{"formula": "HfSiO4", "sg": "I41/amd", "case": "+1% biaxial strain in the (001) plane, other dimensions held", "xc": "r2SCAN-L", "strain energy [meV/atom]": 2.773, "average in-plane stress (tensile positive) [GPa]": 4.827}
{"formula": "AlIn₅As₄Sb₂", "sg": "P3m1, #156", "xc": "MS1", "ΔE_f [eV/atom]": -0.2}
{"formula": "KHCl₂", "sg": "R-3m, #166", "xc": "BEEF-vdW", "V/N [Å^3/atom]": 32}
{"formula": "Ti6C", "sg": "P-31m", "xc": "PBEsol", "C33 [GPa]": 237.1, "C44 [GPa]": 63.09, "Poisson's ratio (Voigt–Reuss–Hill average)": 0.275, "polycrystalline longitudinal elastic wave velocity v_l [km/s]": 6.970, "polycrystalline shear wave velocity [km/s]": 3.881, "Θ_D (elastic) [K]": 517.8}
{"formula": "Pb₃SSeTe", "sg": "Imm2, #44", "xc": "BLYP", "V/N [Å^3/atom]": 33}
{"formula": "ordered GeSe₀.₅Te₀.₅", "case": "2D sheet, -0.75% in-plane biaxial strain", "xc": "HSE06", "ionization potential [eV]": 4.5}
{"formula": "Mn₂LaBaS₅", "sg": "P4/mmm, #123", "case": "pressurized to 8 GPa", "xc": "WC", "D(E) averaged from about 0.2 eV below to about 0.2 eV above E_F [states/eV per atom]": 0.371, "spin polarization near E_F [%]": -17.92, "largest single-site spin moment (m_max) [μ_B]": 2.848, "magnetocrystalline anisotropy energy E_MCA (positive favors an easy axis) [meV/atom]": -0.020, "MAE per unit volume (positive for easy-axis anisotropy) [MJ/m³]": -0.172, "local orbital moment on the most magnetic species [μ_B]": 0.017}
{"formula": "Si6CSn4Ge", "sg": "P1", "case": "-1.5% biaxial strain in the (010) plane, other dimensions held", "xc": "PBEsol", "D(E) averaged from about 0.4 eV below to about 0.4 eV above E_F [states/eV per atom]": 0.110, "strain energy [meV/atom]": 5.993, "average in-plane stress (tensile positive) [GPa]": -2.955}
{"formula": "Ni₃Cu₂Co₂", "sg": "Cm, #8", "xc": "BEEF-vdW", "D(E) averaged from about 0.2 eV below to about 0.2 eV above E_F [states/eV per atom]": 1.138, "spin polarization near E_F [%]": -71.84, "largest single-site spin moment (m_max) [μ_B]": 1.698}
{"formula": "C₆Al₂Cl₁₀N₂S₄", "sg": "P-1, #2", "case": "uniaxial [001] strain of +2%, laterally clamped", "xc": "r2SCAN+D3(BJ)", "remark": "doubtful", "harmonic mean of the directional hole effective masses [m_e]": 3.337}
{"formula": "RuAu2O2F4", "sg": "C2/m", "xc": "r2SCAN", "remark": "doubtful: it relaxed to a cell whose proportions differ from the given one's by over 8%", "theoretical direct gap E_g,dir [eV]": 0.723}
{"formula": "Al₃In₂Sc₂N₇", "sg": "Cm, #8", "case": "uniaxially strained by -2.4% along [010]", "xc": "PBEsol", "V/N [Å^3/atom]": 10}